DFT results

Task: estimate the HSE06 on r2SCAN geometries result for the recoil ejection of SiH2 from the surface of H-passivated Si(111) (initially one H per top-layer Si) with HCl added at a coverage of 1.7 nm⁻² (surface-normal impulse toward the vacuum on all of SiH<sub>2</sub>, linked to the slab by 2 Si–Si bonds, its Si located 0.93 Å below the uppermost atom, 1.15 nm² cell at 0 K) (remark: the same calculation in r2SCAN missed its lab check on differences between elements' cohesive energies).
Answer: neutral SiH<sub>2</sub> removal energy at frozen geometry 4.96 eV